Compound	Case	Method	Remark	Peak cross-section of the O K-edge absorption (the only peak) [Mb]
a-InGaZnO4 (low density, 5.24 g/cc)	O atom (neighbours Ga at 1.89 Å (which has 4 O), Zn at 1.94 Å (4 O), In at 2.17 Å (5 O), Zn at 2.21 Å (4 O)), defect-free, quenched sample 1, 1 eV broadening, energy scale calibrated to ZnO's measured peak	r2SCAN with a full core hole	not checked against measurements; a learned potential made the glass	1.43